Simulation summary

AlHfOxNy glass (Al:Hf = 57:43, O:N = 77:23) / r2SCAN with HSE06's shift (remark: a learned potential made the glass) / calculated Tauc optical gap 4.12 eV / optical constant n at 633 nm 2.013
amorphous Ta62Hf38 oxide / r2SCAN with HSE06's shift (remark: a learned potential made the glass) / calculated Tauc optical gap 4.73 eV / optical constant n at 633 nm 2.083
Si0.13As0.31Se0.56 glass / r2SCAN with HSE06's shift (remark: a learned potential made the glass; this method failed a lab check: Tauc gap, between like materials) / calculated Tauc optical gap 1.85 eV
Ge0.11Sb0.24Te0.4S0.25 glass / r2SCAN with HSE06's shift (remark: a learned potential made the glass; this method failed a lab check: Tauc gap, between like materials) / calculated Tauc optical gap 0.959 eV
HfLaOxNy glass (Hf:La = 70:30, O:N = 50:50) / r2SCAN with HSE06's shift (remark: a learned potential made the glass) / calculated Tauc optical gap 3.24 eV / optical constant n at 633 nm 2.449
SiCaOxNy glass (Si:Ca = 70:30, O:N = 81:19) / r2SCAN with HSE06's shift (remark: a learned potential made the glass) / calculated Tauc optical gap 5.78 eV / optical constant n at 633 nm 1.671
amorphous Hf63Zr37 oxynitride with 30% N / r2SCAN with HSE06's shift (remark: a learned potential made the glass) / calculated Tauc optical gap 3.48 eV / optical constant n at 633 nm 2.366
amorphous Ge70Ta15Ti15 oxide / r2SCAN with HSE06's shift (remark: a learned potential made the glass) / calculated Tauc optical gap 4.79 eV / optical constant n at 633 nm 1.805
Al0.45Ti0.29Hf0.17Zr0.09O1.775 glass / r2SCAN with HSE06's shift (remark: a learned potential made the glass) / calculated Tauc optical gap 4.29 eV / optical constant n at 633 nm 2.022
Nb0.55Si0.29Ti0.16O2.275 glass / r2SCAN with HSE06's shift (remark: a learned potential made the glass) / calculated Tauc optical gap 4.27 eV / optical constant n at 633 nm 1.981
SiAlOxNy glass (Si:Al = 70:30, O:N = 81:19) / r2SCAN with HSE06's shift (remark: a learned potential made the glass) / calculated Tauc optical gap 5.91 eV / optical constant n at 633 nm 1.642
amorphous Ge15S40Te29Se16 / r2SCAN with HSE06's shift (remark: a learned potential made the glass; this method failed a lab check: Tauc gap, between like materials) / calculated Tauc optical gap 1.25 eV